Calculated properties

HISS gives an O vacancy near the interface of amorphous Al2O3 on one-layer MoS2 (distance to interface 2 = 2.6 Å, in a-Al2O3, Al coordination number 3) (remark: one site in one model; a nearby site is lower; a lower state of another sort isn't counted; not converged with the cell's size; a lower structure may be missing; the same calculation in HSE06 missed its lab check) a +2/+1 transition energy above the valence-band top of single-layer MoS2 of 1.93 eV. r²SCAN+rVV10 gives an O vacancy near the interface of amorphous SiO2 on one-layer MoS2 (distance to interface 2 = 5.5 Å, in a-SiO2, Si coordination number 2) (remark: one site in one model; one charge is only metastable; the same calculation in HSE06 missed its lab check) a +1/0 transition energy above the valence-band top of single-layer MoS2 of -1.88 eV.